isolated In adatom on an unsupported GaS monolayer by r²SCAN+rVV10 (remark: such values missed their lab check) → trap level Et − Ev (0/1+) 2.20 eV, trap depth Ec − Et (0/1+) 0.61 eV, ε(+1/0) − E_vac -4.29 eV, trap level Et − Ev (1-/0) 2.44 eV, trap depth Ec − Et (1-/0) 0.36 eV, ε(0/-1) − E_vac -4.05 eV
CaF2 in Fm-3m, phosphorus at the calcium position, using elemental reference phases for the atomic chemical potentials by HSE06 (remark: not checked against measurements) → formation energy at the VBM for charge state -2 22.85 eV, formation energy at the VBM for charge state -4 38.67 eV
SiH2I2* → SiHI2* + H* on Br-precovered, Si-terminated tetragonal WSi2(112) (6.4 Br/nm²), cell cross-section 1.24 nm^2 by harmonic transition-state theory on RPBE//rev-vdW-DF2 (remark: the layer has a lower arrangement that the search missed; the surface itself rearranges; the layer rearranges into a higher form than its reference, and a lower one may exist) → base-10 logarithm of the reaction probability per incident gas molecule at 300 °C, if not blocked by the layer -31.4
near-interface N vacancy complexed with 2 H atoms for SiO2 on the polar faces of GaN, d = 1.3 Å into GaN, interface 1: Ga-polar GaN(0001)/SiO2 by HSE06 (remark: one site in one model; a metastable level; this method missed its lab check) → ε(0/-1) − E_VBM, GaN 2.32 eV
amorphous In-Ga oxide (In:Ga = 3:1), O atom (bonded to 3 In and 1 Ga; 3.82 Å from the defect) at interstitial H (charge +1; as a hydroxyl; nearest metals Ga at 2.5 Å, In at 2.5 Å, Ga at 2.7 Å, In at 2.7 Å and Ga at 3.0 Å) by HSE06 on r²SCAN geometries (remark: such values missed their lab check; a learned potential made the glass; includes a lasting rearrangement of the glass) → ¹⁷O QCC (C_Q) -3.12 MHz
antiparallel bilayer PtS2 sliding from AbC AcB to AbC BaC stacking, +2% equibiaxial strain, bottom-up stacking notation, uppercase anions by rev-vdW-DF2 (remark: not checked against measurements) → maximum interfacial shear stress between the sliding layers 590 MPa
vacancy on the Si site near the interface of the ZrO2/SiO2 layers on Si(001), 1.7 Å into the Si from interface 1 (upper Si(001) face against SiO2), 4 Si-bonded site, EF at VBM(Si), Si reservoir by HSE06 (remark: one site in one model; a nearby site is lower; a lower state of another sort isn't counted; the defect moves or rebonds away from this site; includes a wider rearrangement of the stack; not checked against measurements) → E^f (q = +1) 3.14 eV
Ru substituting for Cu at the (112)[1-10] symmetric tilt grain boundary in θ-CuAl2, one solute atom per 0.83 nm² by r2SCAN (remark: not checked against measurements; the fracture surfaces are metastable) → Rice-Wang ΔW_sep per solute, no solute migration to a better surface site after cleavage (< 0 embrittling) 1.16 eV, change in the Griffith work of interfacial separation due to the solute (solute left at the site where cleavage finds it) 0.22 J/m^2, ΔE_seg,surf vs substitutional site in bulk CuAl2, as-cleaved solute position, negative if bound 0.26 eV
wurtzite-structure AlN containing 16.7 at.% magnesium and 16.7 at.% titanium relative to total cations, (0001) epitaxial film, -2% biaxial strain, alloy modeled by one Al32Mg8Ti8N48 SQS, polarization reversal of 48 formula units along the lowest path found without constraints by r²SCAN+rVV10 (remark: not checked against measurements) → ΔEsw (switching barrier) 79.6 meV per formula unit
gaseous BOF, name: fluorooxoboron by binary-encounter-Bethe (BEB) theory on G0W0 levels//ωB97X-D3(BJ) (remark: not checked against measurements) → total ionization cross section at an incident electron energy of 200 eV 3.63 Å², total ionization cross section at an incident electron energy of 500 eV 2.34 Å², total ionization cross section at an incident electron energy of 1000 eV 1.48 Å²
initially unpassivated niobium (110) surface with fluorine adsorbed to an areal density of 1.1 atoms/nm², reaction HF(g) → F(surface) + 1/2 H2(g), 0.92 nm^2 surface supercell by rev-vdW-DF2//r²SCAN+rVV10 (remark: r2SCAN+rVV10 missed its lab check) → average reaction energy from zero to this coverage -1.99 eV
Ir(CH2CHCH2)(CO)3 adsorbed on Ir(100) by rev-vdW-DF2 (remark: this method missed its lab check) → adsorbate binding energy (negative = attractive) -5.11 eV, energy of formation from Ir(s), CH4(g), H2O(g) and H2(g) 4.59 eV
reaction Cu(hfac)(vtms)(g) + 1/2 SiH4(g) → Cu(s) + 1/2 SiH3OC(CF3)(CHC(CF3)(O))(g) + 1/2 Hhfac(g) + vtms(g), Hhfac: hexafluoroacetylacetone (enol), hfac: hexafluoroacetylacetonate, vtms: vinyltrimethylsilane, SiC5H12 by ωB97M(2) with measured sublimation enthalpies (remark: the same calculation in ωB97M-V missed its lab check) → reaction enthalpy at 298 K 0.20 eV
Langmuir–Hinshelwood step RuCl2(CO)3* + Si* → RuCl(CO)3* + SiCl* on the (0001) surface of Ru precovered with 12.6 Si per nm², cell cross-section 1.59 nm^2 by harmonic transition-state theory on r²SCAN+rVV10//rev-vdW-DF2 (remark: the same calculation in rev-vdW-DF2 missed its lab check on clean surfaces' barriers; the surface itself rearranges; an adsorbed state may be short-lived; it may split as it lands; the layer has a lower arrangement that the search missed; the barrier may be far too high, as the path may not begin at the reactant's lowest pose; the search may have missed a lower arrangement of the layer; may be too fast, as any rise to the separated fragments isn't counted) → log10(kf/s⁻¹) at 200 °C, per site at unit coverages -0.5, log10(kf/s⁻¹) at 300 °C, per site at unit coverages 1.7, log10(kf/s⁻¹) at 400 °C, per site at unit coverages 3.3
Na2Si2O5 in non-crystalline form, reaction Na-O + NH3 → Na-NH2 + H-O of one molecule with one Na-O bond, at one 2.2 Å bond picked for a low transition state and for a low product, with the attacked Na bonded to 3 O, and the leaving O to 1 Si and 2 Na at angles of 87° and 145° to the bond, in the product by r²SCAN+rVV10 (remark: a learned potential made the glass; other bonds change too) → Bader charge on Na at the site of attack 0.87 e, AIM charge on the departing oxygen atom -1.49 e, Bader charge on the N atom of the molecule -1.48 e, Bader effective charge of the H atom that undergoes transfer 0.65 e
amorphous gallium-zinc oxide (5:1 Ga:Zn), O atom (bonded to 2 Ga and 2 Zn; 3.99 Å from the defect) at interstitial H (charge +1; as a hydroxyl; nearest metals Ga at 2.4 Å, Ga at 2.5 Å, Ga at 2.9 Å, Ga at 3.0 Å and Ga at 3.0 Å) by r2SCAN (remark: not checked against measurements; a learned potential made the glass; without the cell's charged background, about 0.2 eV higher per unit of positive charge; with the core hole its sign may differ) → O 1s BE shift (initial state only) vs. mean O BE of the defect-free film 0.55 eV, ΔEB(O 1s, initial state) with respect to the same site in the defect-free cell 0.43 eV
Al2Y in Fd-3m, nitrogen in an interstitial position paired with a vacancy on the aluminum sublattice by PBEsol + defect scattering theory (remark: not checked against measurements) → dilute-limit defect resistivity per at.% 53.9 μΩ cm per at.%
the reaction Ru(chd)(CO)3* → Ru(chd)(CO)2* + CO* on Ru/Si-terminated CsCl-type RuSi(110), chd: 1,3-cyclohexadiene by optB88-vdW//rev-vdW-DF2 (remark: this method puts whole depositions too far uphill) → reaction energy with each species adsorbed separately -1.12 eV
zinc-blende-type ZnS alloyed with Ca at a cation fraction of 4.17%, zero external stress, random alloy modelled by one Zn46Ca2S48 SQS by HSE06 on r²SCAN+rVV10 geometries (remark: not checked against measurements) → valence band edge relative to the wurtzite VBM, with levels aligned at the anions -0.01 eV, CBM relative to wurtzite CBM (aligned at the anions) -0.08 eV
4H-SiC in P63mc, beryllium at the silicon position paired with oxygen at the carbon position, lowest formation energy configuration for each q by HSE06 (remark: not checked against measurements) → defect relaxation volume for q = 0 -2.7 Å3, slope of the defect formation energy versus biaxial strain in the (001) plane (tensile positive) for charge state 0 37 meV/%, rate of change of the formation energy with uniaxial-stress tensile strain along [100], q = 0, lowest value over orientations -9 meV/%, highest slope of formation energy vs. tensile strain among defect orientations, uniaxial stress along [100], charge 0 61 meV/%
exit-channel complex of the protolysis RhClI2(g) + HI(g) → RhI3(g) + HCl(g), spin singlet by ωB97X-D3(BJ) → distance between the Rh and Cl atoms whose bond is broken in the reaction 2.52 Å, Mayer bond order of the Rh–Cl bond broken in the reaction 0.39, distance between the H and I atoms whose bond is broken in the reaction 2.79 Å, Mayer bond order of the H–I bond broken in the reaction 0.05, distance between the Rh and I atoms that become bonded in the reaction 2.48 Å, Mayer bond index of the Rh-I bond that the reaction creates 1.11
Si substituting for Hf near the a-HfO2/a-In3GaZn2O8 interface, a-In3GaZn2O8 side, 0.2 Å from interface 1, site with 6 O nearest neighbors by HISS (remark: one site in one model; a metastable level in HSE06; involves a charge at which the stack's own anions bond to each other; not converged with the cell's size; the same calculation in HSE06 missed its lab check) → +2/+1 trap level above the valence band edge of amorphous In3GaZn2O8 1.98 eV
carbon-bridged OSG (SiCOH) with bridging CH2:O = 1:3 (model Si32C16O48H32), reaction Si-C + CH3OH → Si-OCH3 + H-C of one molecule with one Si-C bond, single site chosen for a low-energy transition state: bond length 1.86 Å, Si under attack with 3 O and 1 C neighbors, departing C with 2 H and 2 Si neighbors and angles to the bond of 110°, 110° and 112° by transition-state theory on r²SCAN+rVV10 (remark: not checked against measurements; the glass is a bond-switching model; no tunnelling or back reaction) → log₁₀ A (pre-exponential factor A in s⁻¹, with zero-point correction, 25 °C) 14.6, log₁₀ of the elementary-step rate constant in s⁻¹ once the molecule has reached the bond, at 400 °C 0.2, log₁₀ k_eff (effective rate per bond in s⁻¹, equilibrium with 1 bar gas, 400 °C) -4.6, log₁₀ A (pre-exponential factor A in s⁻¹, with zero-point correction, 400 °C) 13.3, log₁₀ of the elementary-step rate constant in s⁻¹ once the molecule has reached the bond, at 900 °C 5.4, log₁₀ k_eff (effective rate per bond in s⁻¹, equilibrium with 1 bar gas, 900 °C) -0.5
rutile (TiO2), tantalum at the titanium position, charge +1, atom: Ti with 6 O at 1.94 to 1.99 Å, 4.6 Å from the defect by r2SCAN → ground-state Bader charge of Ti 2.34 e, Ti Bader charge variation ΔQ with respect to the perfect lattice 0.00 e